First-principles data

compound  symmetry  functional  inverse range of the screening [Å⁻¹]
Zn4Ti3Ge3O16  R32  a fit to the RPA's screening (on r2SCAN's bands)  1.40
Br2Hg3Te2  I2_13, #199  a fit to the RPA's screening (on r2SCAN's bands)  1.18
trigonal yttrium oxyfluoride  -  a fit to the RPA's screening (on r2SCAN's bands)  1.46
Al5As4Sb  I-4, #82  a fit to the RPA's screening (on r2SCAN's bands)  1.17